{"formula": "baddeleyite (ZrO2)", "case": "pair made of Y substituting for Zr and an interstitial H atom", "xc": "r²SCAN", "binding energy (positive if they attract) (Y_Zr(-1) + H_i(+1) → Y_Zr–H_i(0)) [eV]": 0.34, "binding energy (positive if they attract) (Y_Zr(-1) + H_i(-1) → Y_Zr–H_i(-2)) [eV]": -0.08}